Simulation summary

reaction Ru(CH2CHCHCH2)(PhEt)* + O* → Ru(cyclo[C(CHCH3)CHCHCHCHCH])(CH2CHCHCH2)* + OH* on Ru(10-11), PhEt: ethylbenzene by rev-vdW-DF2 (remark: this method puts whole depositions too far uphill; a bond is so stretched that an adsorbate may be little more than its pieces) => reaction energy for separately adsorbed reactants and products -0.02 eV
reaction MoO(OH)I2* + H* → MoOI2* + H2O* on the Mo(321) surface by optB88-vdW//rev-vdW-DF2 (remark: this method puts whole depositions too far uphill; a bond is so stretched that an adsorbate may be little more than its pieces) => reaction energy for separately adsorbed reactants and products 1.15 eV